DFT results

Compound & Symmetry & System & expt. & Method & Remark & Result \\
\hline
Hf2GaO & P63/mmc & - & - & HSE06 & - & lowest optical phonon at the zone centre (negative if imaginary) 59.74 cm⁻¹ \\
AlBP2 & R3m & at 4 GPa & - & PET-OMat-S+D3(BJ) (machine-learned potential) & - & lowest optical phonon at the zone centre (negative if imaginary) 144.9 cm⁻¹; mean lattice thermal conductivity at 300 K 76.93 W/(m K); lattice thermal conductivity across the c axis at 300 K 77.57 W/(m K); lattice thermal conductivity along the c axis at 300 K 75.63 W/(m K); mean lattice thermal conductivity at 300 K with a single isotope of each element 77.91 W/(m K) \\
ZrScN & P-6m2, No. 187 & +1.5% biaxial strain in the (11-20) plane & - & PET-MAD-S 1.6 (machine-learned potential) & - & lowest optical phonon at the zone centre (negative if imaginary) 57.74 cm⁻¹ \\
ScZnGa5 & P4/mmm & - & - & PBEsol & - & energy of formation -0.24 eV per atom \\
Cd₆TeS₅ & P1, No. 1 & - & - & HSEsol & - & calculated band gap 0.91 eV \\
InHg₂CuTeS₃ & P1, No. 1 & on the lattice of CuHg2GaTeS3 & - & r2SCAN & without LO-TO splitting & top optical phonon 331 cm⁻¹ \\
HgNa₂Te₂ & I4/mmm, No. 139 & - & - & HSE06 & - & volume 37.2 Å³ per atom \\
PdRuSc₂ & P4/mmm, No. 123 & - & - & r²SCAN+SOC & - & mean Fermi velocity 5.388 10⁵ m/s \\
SrBaNCl & R3m, No. 160 & - & - & r2SCAN & - & energy of formation -1.65 eV per atom \\
SnZrBa₂O₆ & Fm-3m, No. 225 & - & - & LDA & - & volume 13.9 Å³ per atom \\
CuAgTa₂ & P4mm, No. 99 & - & - & PBEsol & doubtful: the cell is unstable against strain in DFT & elastic constant C11 168.5 GPa; elastic constant C12 218.5 GPa; elastic constant C13 135.8 GPa; elastic constant C33 268.7 GPa; elastic constant C44 82.92 GPa \\
NaLi2Au3C6 & R32 & - & - & r2SCAN & - & mean electron mass 0.27 electron masses \\
CaSiO2S & P4mm & - & - & r2SCAN & doubtful & hole mass (harmonic mean over directions) 1.176 m_e \\
PtSiP₂ & P-4m2, No. 115 & - & - & r2SCAN & - & density 6.484 g/cm³; mean distance to the nearest neighbour 2.279 Å; lattice constant a 3.559 Å; lattice constant c 5.764 Å; mean distance from the Pt site to its 4 nearest neighbours 2.312 Å \\
Ta5V & P4/mmm & +3% uniaxial strain along [110], other dimensions held & - & HSE06 & - & lowest optical phonon at the zone centre (negative if imaginary) 41.46 cm⁻¹ \\
MgO & P6₃/m, No. 176 & - & MgO (Fm-3m): thermal conductivity = 38 W/(m K) (ceramic, 298 K); MgO (NaCl structure, Fm-3m): thermal conductivity = 37 W/(m K); MgO (cubic, Fm-3m): thermal conductivity = 37.7 W/(m K) (311 K) & PBEsol & - & lowest optical phonon at the zone centre (negative if imaginary) 132.2 cm⁻¹; mean lattice thermal conductivity at 300 K 34.94 W/(m K); lattice thermal conductivity across the c axis at 300 K 22.87 W/(m K); lattice thermal conductivity along the c axis at 300 K 59.07 W/(m K); mean lattice thermal conductivity at 300 K with a single isotope of each element 36.90 W/(m K) \\
AgGeSb & P63mc & - & - & r²SCAN+SOC & - & energy of formation 0.26 eV per atom \\
Ni2AuSn2 & P3m1 & at 9 GPa & - & PBEsol & - & lowest optical phonon at the zone centre (negative if imaginary) 82.34 cm⁻¹ \\
Zn₆S₃SeTe₂ & P3m1, No. 156 & - & - & PBEsol & - & energy of formation -0.60 eV per atom \\
Bi₃SbSe₂Te₄ & R3m, No. 160 & +0.75% uniaxial strain along [1-100] & - & HSE06+D3(BJ) & - & calculated band gap 0.63 eV \\
ZnGaInO₄ & R3m, No. 160 & -4.5% uniaxial strain along [11-20], other dimensions held & unstrained ZnGaInO4 (R-3m): band gap = 3.5 eV (single crystal) & HSE06 & - & calculated band gap 3.13 eV \\
MgHg2Zn2Se5 & I-4m2 & - & - & r2SCAN & - & lowest optical phonon at the zone centre (negative if imaginary) 12.21 cm⁻¹ \\
Ge₃Sn₃Se₂Te₄ & C2/m, No. 12 & - & - & HSE06 & doubtful & mean electron mass 0.18 electron masses \\
Zn₃CdMgTe₅ & R3m, No. 160 & - & - & r2SCAN & - & lowest optical phonon at the zone centre (negative if imaginary) 23.94 cm⁻¹; mean lattice thermal conductivity at 300 K 5.791 W/(m K); lattice thermal conductivity across the c axis at 300 K 6.773 W/(m K); mean lattice thermal conductivity at 300 K with a single isotope of each element 5.964 W/(m K) \\
HfZnO₃ & R3c, No. 161 & - & - & vdW-DF-C09 & - & mean electron mass 0.39 electron masses \\
GaIn₂AsP₂ & I-4m2, No. 119 & - & - & PET-MAD-S 1.6 (machine-learned potential) & - & lowest optical phonon at the zone centre (negative if imaginary) 57.12 cm⁻¹ \\
InCuSSe & I2₁2₁2₁, No. 24 & - & - & HSE06 & - & energy of formation -0.61 eV per atom \\
ZnHg₂Be₃S₆ & P3m1, No. 156 & -3.6% biaxial strain in the (0001) plane, other dimensions held & - & sX-LDA & - & calculated smallest direct gap 0.615 eV; energy relative to the unstrained cell 26.94 meV/atom; mean in-plane stress, positive in tension -6.807 GPa \\
GaAlPBi & P3m1, No. 156 & - & - & r2SCAN & metallic, and in good metals electrons carry most of the heat; the lattice part leaves out scattering by electrons, so may be too high & lowest optical phonon at the zone centre (negative if imaginary) 55.28 cm⁻¹; mean lattice thermal conductivity at 300 K 17.46 W/(m K); lattice thermal conductivity across the c axis at 300 K 19.94 W/(m K); lattice thermal conductivity along the c axis at 300 K 12.50 W/(m K); mean lattice thermal conductivity at 300 K with a single isotope of each element 17.56 W/(m K) \\
PbSnCaTe₃ & Imm2, No. 44 & - & - & r2SCAN & - & energy of mixing from CaPb2Te3 and CaSn2Te3 in the Immm structure 1.907 meV/atom \\
ordered PtSi₀.₇₅Ge₀.₂₅ & R3m, No. 160 & - & - & r2SCAN & doubtful & density of states within about 0.2 eV of the Fermi level 0.161 states/eV per atom \\
Cs₂TeBr₄I₂ & I4/mmm, No. 139 & - & - & HISS & - & volume 41.0 Å³ per atom \\